rev-vdW-DF2//r²SCAN+rVV10 run on methylated amorphous SiO2 (a model of SiOCH), with 2.8 Si-CH3 and 1.4 OH per nm², carrying the product of O-H* + Ru(cymene)(chd) → O-Ru(cymene)(chd·H)*, reaction Ru(cymene)(chd·H)* + H2 → RuH(cymene)* + chd·H2, 1.45 nm² cell (remark: not checked against measurements; a higher saddle may lie on the way; a lower path may exist; one patch of a glass that a learned potential made; the slab may have a lower form) finished: barrier height measured from the adsorbed state = 0.72 eV, transition-state energy referenced to the reactants at infinite separation = 0.64 eV